Simulation summary

Calculations on a (001) slab of monoclinic Co-Pd compound CoPd₂ (space group #12) (5.9 Å film) with HSE06 yield a near-Fermi-level density of states (DOS, window half-width ≈ 0.2 eV) of 0.254 states/eV per atom, a near-EF spin polarization of -21.02 % and a largest atomic spin magnetic moment of 2.452 Bohr magnetons. With r²SCAN, we obtain for a (100) slab of tetragonal Mn-Co-Zn compound MnCoZn₂ (space group #139) (3.6 Å film) a near-Fermi-level density of states (DOS, window half-width ≈ 0.2 eV) of 0.304 states/eV per atom, a near-EF spin polarization of 34.65 % and a largest atomic spin magnetic moment of 4.088 Bohr magnetons. With HISS, we obtain for the (010) surface of W2Si (space group Fddd) (8.4 Å film) a near-Fermi-level density of states (DOS, window half-width ≈ 0.2 eV) of 0.509 states/eV per atom. With LDA, we obtain for a (110)-oriented film of titanium telluride TiTe₄ (about 14 Å thick, with S for the outermost Te) (remark: doubtful) a near-Fermi-level density of states (DOS, window half-width ≈ 0.2 eV) of 0.324 states/eV per atom. Calculations on a (101̄0) slab of hexagonal lanthanum aluminum antimonide La₆AlSb₂ (space group #189) (14.7 Å film) with r²SCAN yield a near-Fermi-level density of states (DOS, window half-width ≈ 0.2 eV) of 1.409 states/eV per atom. Calculations on a (112̄0) slab of rhombohedral zirconium tantalum molybdenum carbide Zr₂TaMoC₄ (space group #160) (8.0 Å film) with r²SCAN+SOC yield a near-Fermi-level density of states (DOS, window half-width ≈ 0.2 eV) of 0.305 states/eV per atom. With BEEF-vdW, we obtain for a (101̄1)-oriented film of molybdenum oxide Mo₂O₃ (about 10 Å thick) a near-Fermi-level density of states (DOS, window half-width ≈ 0.2 eV) of 0.356 states/eV per atom. Calculations on the (0001) surface of Ru2Rh (space group P-3m1) (12.8 Å film) with OFR2 yield a near-Fermi-level density of states (DOS, window half-width ≈ 0.2 eV) of 1.261 states/eV per atom. Calculations on a (100) slab of tetragonal indium bismuth telluride In₃BiTe₄ (space group #139) (15.6 Å film) with PBEsol yield a near-Fermi-level density of states (DOS, window half-width ≈ 0.2 eV) of 0.541 states/eV per atom. Calculations on a (101̄0) slab of rhombohedral V-Au compound V₆Au (space group #148) (16.1 Å film) with r²SCAN+D3(BJ)-ATM+SOC yield a near-Fermi-level density of states (DOS, window half-width ≈ 0.2 eV) of 1.024 states/eV per atom. With HSE06, we obtain for Sc3RhNi2Sn3 (space group P-62m) a near-Fermi-level density of states (DOS, window half-width ≈ 0.2 eV) of 0.292 states/eV per atom. Calculations on the (110) surface of MgZrPtPd (space group F-43m) (11.4 Å film) with r²SCAN (remark: doubtful) yield a near-Fermi-level density of states (DOS, window half-width ≈ 0.2 eV) of 0.597 states/eV per atom. Calculations on tetragonal Ca-Zn-Sn compound CaZn₂Sn₂ (space group #139) with OFR2 yield a near-Fermi-level density of states (DOS, window half-width ≈ 0.2 eV) of 0.213 states/eV per atom. With vdW-DF3-opt1, we obtain for a (101̄0) slab of rhombohedral scandium bismuth selenide Sc₂BiSe (space group #166) (6.9 Å film) a near-Fermi-level density of states (DOS, window half-width ≈ 0.2 eV) of 0.756 states/eV per atom. Calculations on hexagonal lanthanum palladium silver germanide La₂PdAgGe₂ (space group #187) with PBEsol yield a near-Fermi-level density of states (DOS, window half-width ≈ 0.2 eV) of 0.767 states/eV per atom, a GH of 30.56 GPa, an E_Hill of 81.72 GPa, an elastic constant C11 of 149.9 GPa, an elastic constant C12 of 87.35 GPa and an elastic constant C13 of 62.56 GPa. Calculations on tetragonal Hf-Pd-Ag compound HfPd₂Ag (space group #123) with r²SCAN+SOC yield a near-Fermi-level density of states (DOS, window half-width ≈ 0.2 eV) of 0.305 states/eV per atom and a mean carrier speed at the Fermi energy of 6.946 10⁵ m/s.